Q: What does r²SCAN give for Mg₆SbP₂ in Immm?
A: The calculated band gap Eg is 0.00 eV.